Calculated properties

Q: What does DFT-r2SCAN give for Cs2Ba2AsSb (space group P4mm, tetragonal) (remark: doubtful)?
A: The reciprocal of the direction-averaged inverse hole effective mass is 1.578 m₀.

Q: What does DFT-r2SCAN give for KMg4P3 (space group P4/mmm, tetragonal)?
A: The CBM effective mass is 0.41 m₀.

Q: What does mBJ give for HgZnSe2 (space group Pmn21, orthorhombic)?
A: The CBM effective mass is 0.12 m₀.

Q: What does DFT-HSE06 give for RhPt (space group P4/mmm, tetragonal) (remark: without LO-TO splitting)?
A: The highest optical phonon frequency at Γ is 227 1/cm.